DFT results

F-doped MgZnO2 (Pmc2₁) with 1.56% of the O sites replaced by F (6.6×10²⁰ cm⁻³), ordered alloy, periodic array of neutral dopants, site beside 2 Mg and 2 Zn, at the undoped r2SCAN lattice, site symmetry m, no spin-orbit coupling by TASK on r2SCAN geometries (remark: the same calculation in HSE06 missed its lab check; another form is close in energy, and other methods may prefer it) → Burstein–Moss shift ΔE_BM (undoped host, rigid bands, same electron concentration) 0.695 eV, electron effective mass from the plasma frequency (undoped host, rigid bands, same n) 0.459 m0, unscreened plasma energy of the undoped host in the rigid-band approximation at the same electron concentration 1.41 eV
Sn-doped InAs (F-43m, 5.6×10²⁰ cm⁻³, 3.12% of As sites substituted), ordered neutral dopants, r2SCAN+rVV10 lattice parameters of the pristine host, spin-orbit coupling neglected by LAK on r2SCAN geometries (remark: the same calculation in HSE06 missed its lab check) → Burstein–Moss shift of the undoped host at the same hole concentration in the rigid-band approximation 0.353 eV, optical effective mass of the undoped host at the same hole concentration in the rigid-band approximation 0.490 m0, rigid-band unscreened plasma energy of the pristine host at equal hole density 1.25 eV
MgZnO2 (Pmc21) with H on 6.25% of the O sites (2.6×10²¹ cm⁻³), ordered alloy, periodic array of neutral dopants, site beside 2 Mg and 2 Zn, at the undoped r2SCAN lattice, site symmetry m, no spin-orbit coupling by HSE06 on r2SCAN geometries (remark: this method missed its lab check; another form is close in energy, and other methods may prefer it) → Burstein–Moss shift ΔE_BM (undoped host, rigid bands, same electron concentration) 1.617 eV, electron effective mass from the plasma frequency (undoped host, rigid bands, same n) 0.575 m0, unscreened plasma energy of the undoped host in the rigid-band approximation at the same electron concentration 2.52 eV
InGaZnO4 (R3m) with V on 11.1% of the Zn sites (1.4×10²¹ cm⁻³), crystal with Ga and Zn in separate layers, periodic array of neutral dopants, at the undoped r2SCAN lattice, no spin-orbit coupling by LAK on r2SCAN geometries (remark: the same calculation in HSE06 missed its lab check) → Burstein–Moss shift ΔE_BM (undoped host, rigid bands, same electron concentration) 1.323 eV, electron effective mass from the plasma frequency (undoped host, rigid bands, same n) 0.466 m0, unscreened plasma energy of the undoped host in the rigid-band approximation at the same electron concentration 2.01 eV
InP (F-43m) with Mn on 3.12% of the In sites (6.1×10²⁰ cm⁻³), periodic array of neutral dopants, at the undoped r2SCAN+rVV10 lattice, site symmetry -43m, no spin-orbit coupling by DFT (r2SCAN) (remark: the same calculation in HSE06 missed its lab check) → doping-induced increase in optical bandgap 0.143 eV
InN:O (P6₃mc) with [O] = 4.5×10²⁰ cm⁻³ (1.39% of N sites), neutral dopants in a periodic supercell, undoped r2SCAN lattice parameters, without SOC by DFT (r2SCAN) (remark: the same calculation in HSE06 missed its lab check) → blue shift of the absorption edge of the undoped host at the same electron concentration in jellium 1.351 eV, m*_opt (undoped host + jellium, same electron concentration) 0.334 m0, bare plasma energy of the jellium-doped host at the same electron density 1.36 eV